{"compound": "V", "space_group": "Im-3m, #229", "system": "F bound to a monovacancy", "method": "PBEsol on rescaled r2SCAN geometries", "remark": "not checked against measurements; run without spin, though r2SCAN would give the crystal moments", "log₁₀(N_vac/N_host) for a trapped F fraction of 0.5 at T = 100 °C": -20.0, "log₁₀(N_vac/N_host) for a trapped F fraction of 0.5 at T = 400 °C": -11.3, "log₁₀(N_vac/N_host) for a trapped F fraction of 0.5 at T = 800 °C": -7.2}
{"compound": "TiTaN2", "space_group": "I41/amd", "system": "F trapped at a vacancy of Ti", "method": "DFT (r2SCAN)", "remark": "not checked against measurements; the real crystal is probably full of vacancies, unlike this ideal one", "log₁₀(N_vac/N_host) for a trapped F fraction of 0.5 at T = 100 °C": -20.9, "log₁₀(N_vac/N_host) for a trapped F fraction of 0.5 at T = 400 °C": -11.8, "log₁₀(N_vac/N_host) for a trapped F fraction of 0.5 at T = 800 °C": -7.6}
{"compound": "Au", "space_group": "Fm-3m, #225", "system": "F bound to a monovacancy", "method": "RPBE on rescaled r2SCAN geometries", "remark": "not checked against measurements; it has a very soft mode at the vacancy, so its vibrations are rough", "log₁₀(N_vac/N_host) for a trapped F fraction of 0.5 at T = 100 °C": -17.6, "log₁₀(N_vac/N_host) for a trapped F fraction of 0.5 at T = 400 °C": -10.4, "log₁₀(N_vac/N_host) for a trapped F fraction of 0.5 at T = 800 °C": -7.1}